Computed values

With rev-vdW-DF2, we obtain for SiH<sub>3</sub>SiHSiH<sub>3</sub> on Si-terminated tetragonal WSi<sub>2</sub>(112) with 18.5 preadsorbed W atoms per nm² (1.24 nm² cell) (remark: an adsorbate has partly split; an adsorbed state may be short-lived; the layer is metastable) a shortest bond from adsorbate Si to surface W of 2.55 Å, a shortest bond from adsorbate H to surface W of 1.78 Å, a longest Si-H bond length within the adsorbate of 1.81 Å and a longest Si-Si bond length within the adsorbate of 2.68 Å.
With binary-encounter-Bethe (BEB) theory on G0W0 levels//ωB97X-D3(BJ), we obtain for gaseous HfEt (name: ethylhafnium) (remark: not checked against measurements) a total electron-impact ionization cross section at 8 eV of 1.19 Å², a total electron-impact ionization cross section at 10 eV of 2.66 Å², a total electron-impact ionization cross section at 12 eV of 4.05 Å², a total electron-impact ionization cross section at 15 eV of 5.99 Å², a total electron-impact ionization cross section at 20 eV of 8.83 Å² and a total electron-impact ionization cross section at 30 eV of 12.0 Å².
With RPBE, we obtain for IrAl (CsCl prototype), Σ5 (310)[001] symmetric tilt GB, Ag on Ir site (one solute atom per 0.85 nm²) (remark: not checked against measurements) a Rice-Wang change in the work of separation per solute atom (negative if embrittling) (solute at its most stable site on either fracture surface) of -0.96 eV.
With rev-vdW-DF2, we obtain for SiH<sub>4</sub>* dissociation to SiH<sub>3</sub>* + H* on the Ru/Si termination of CsCl-type RuSi(110), Si-precovered at 14.4 nm⁻² (0.97 nm² cell) (remark: this method missed its lab check on clean surfaces' barriers; the surface itself rearranges; it binds differently on the clean surface) an energy of the transition state less that on the clean surface, both relative to the gas of 1.87 eV.
Calculations on the transition state in the aqueous cleavage of the In-N bond of InCl2(H2O)-NHIn(OH)2(H2O) (a cluster model of InN) by water (3 further explicit waters, in pure water, hydrolysis; at this point: In-N breaks and 2 H transfers) with ωB97M-V/SMD//B3LYP-D4 yield a In-N Wiberg bond order (bond to the leaving group) of 0.12, an intrinsic atomic orbital charge on the central In of 1.31 e and an intrinsic atomic orbital charge on the leaving N of -1.02 e.
With r2SCAN, we obtain for an As vacancy with added H near the interface of Al2O3 on cation-terminated In0.5Ga0.5As(001) (2.0 Å into the In0.5Ga0.5As from interface 1, the upper cation-terminated (001) face of In0.5Ga0.5As against Al2O3) (remark: one site in one model; includes a wider rearrangement of the stack; the passivant doesn't stay bonded at the defect; its depth differs with its charge; not checked against measurements) a binding energy (positive if bound) relative to a free H atom (charge +1 before and after) of 1.86 eV.
Calculations on an ordered monolayer of the thiol C12H23F3S (R-SH → RS* + ½ H2, R = 12,12,12-trifluorododecyl) on clean rhodium (111) surface (4.6 molecules per nm², 2 per cell) with r2SCAN+rVV10 on rev-vdW-DF2 geometries (remark: not checked against measurements) yield a reaction energy per molecule (from the uncoated surface and the gas, negative if favourable) of -3.17 eV and a work function of the uncoated surface of 5.25 eV.
Calculations on a vacant oxygen site near the boundary between (11-20)-oriented ZnO and its amorphous Al<sub>2</sub>O<sub>3</sub> overlayer (3.8 Å into the ZnO from interface 1, total charge 0, reaction: the O vacancy + H2 → 2 H on its cations) with r2SCAN+rVV10 (remark: one path at one site in one model; not checked against measurements) yield an energy of the initial state relative to the neutral site alone and H2 in the gas of 1.66 eV, an energy of the transition state relative to the neutral site alone and H2 in the gas of 1.90 eV and an energy of the final state relative to the neutral site alone and H2 in the gas of 0.36 eV.
With LAK ΔSCF on r2SCAN geometries, we obtain for an In atom (with a share of the trapped electrons; neighbours O at 2.14, 2.16, 2.22 and 2.56 Å; nearest metal Zn at 2.81 Å; 1.44 Å from the defect) at an O vacancy (charge 0; the missing O was bonded to 1 In and 3 Zn; nearest metals In at 1.4 Å, Zn at 1.9 Å, Zn at 2.0 Å, Zn at 2.2 Å and Zn at 3.2 Å) in amorphous 2:1:3 indium-gallium-zinc oxide (remark: not checked against measurements; a learned potential made the glass) a core-level In 3d binding-energy shift (relative to its element's mean in the defect-free film) of -0.11 eV.
With r2SCAN, we obtain for the Mg<sub>Zn</sub>–Al<sub>Zn</sub> complex in zincite (ZnO) (charge +1, Cs symmetry, local vibrational mode: the 6th highest of 9, in a phonon gap) a share of the mode's kinetic energy (on the defect's Mg) of 0.32, a share of the mode's kinetic energy (on an O 1.95 Å from the defect's Mg, the higher in share of 2 such) of 0.08, a share of the mode's kinetic energy (on an O 1.95 Å from the defect's Mg, the lower in share of 2 such) of 0.08, a share of the mode's kinetic energy (on a nearby Zn) of 0.07, a share of the mode's kinetic energy (on the defect's Al) of 0.06 and a share of the mode's kinetic energy (on an O 1.79 Å from the defect's Al, the higher in share of 2 such) of 0.03.
With optB88-vdW//rev-vdW-DF2, we obtain for AlCl3(a) → AlCl2(a) + Cl(a) on Al-terminated Al3Ti(110) predosed to a coverage of 15.0 F atoms/nm² (1.4 nm² of surface per periodic cell) (remark: the same calculation in rev-vdW-DF2 missed its lab check on clean surfaces' barriers; the saddle has no imaginary mode on a rigid slab; the surface itself rearranges; counts from the reactant's rearranged layer; may include a further rebuilding of the surface; it binds differently on the clean surface) an energy of the transition state less that on the clean surface, both relative to the gas of 1.05 eV.
With PBEsol on r2SCAN geometries, we obtain for Be_i in amorphous Ti<sub>38</sub>B<sub>25</sub>N<sub>37</sub> (relaxed from the largest voids, mean over sites) (remark: the same calculation in r2SCAN missed its lab check; a learned potential made the glass; some hops end in hardly any well; single hops understate the barrier to diffusion) a barrier of the easiest single hop of 1.11 eV and a solution energy at the easiest hop's saddle (against bulk Be) of 0.62 eV.
Calculations on a C atom (bonded to 3 H and N; one of 8 alike) of intact adsorbed Ti(NMe2)4 on hydroxylated monoclinic ZrO2(-111), with 4.5 bridging OH per nm² (coverage 0.75 per nm²) with r2SCAN on r2SCAN+rVV10 geometries (remark: a bond of the surface opens) yield a Bader charge of C (ground state) of 0.39 e, a Bader charge of C (with the core hole, counting its charge) of -0.73 e, an adsorbate's gain of Bader electrons with the core hole (which overstates the charge transfer) of 0.13 and a range of the initial-state C 1s shifts over the like atoms (highest less lowest) of 0.44 eV.
With r2SCAN, we obtain for one Rh interstitial in carbon-doped oxide (SiCOH) with a methyl-to-Si ratio of 1/3 (charge +1, mean over cells) (remark: the glass is a bond-switching model) a Bader charge of Rh (at the start of migration) of 0.72 e, a net spin moment (at the start of migration) of 2 μB, a distance from Rh to its nearest atom (at the start of migration) of 2.21 Å and a strain energy of the glass (at the start of migration) of 0.49 eV.
Calculations on an O vacancy with added 2 H near the interface of Hf0.5Zr0.5O2/SiO2 on Si(001) (0.1 Å into the amorphous SiO2 from interface 2, the first interface of SiO2 with Hf0.5Zr0.5O2) with r2SCAN (remark: one site in one model; this method missed its lab check) yield a Si-H bond length (charge state 0) of 1.490 Å, a harmonic Si-H stretch wavenumber (charge state 0) of 2142 cm-1, an anharmonic Si-H stretch wavenumber (charge state 0) of 2069 cm-1, a harmonic Si-D stretch wavenumber (charge state 0) of 1541 cm-1 and an anharmonic Si-D stretch wavenumber (charge state 0) of 1503 cm-1.
Calculations on Cl<sub>N</sub> in zinc-blende BN (neutral, 1e20 defects/cm³) with r2SCAN + T-matrix and Boltzmann transport (remark: this method missed its lab check) yield a lattice thermal conductivity at 200 K of 724 W/(m K), a lattice thermal conductivity at 400 K of 271 W/(m K) and a lattice thermal conductivity at 600 K of 214 W/(m K).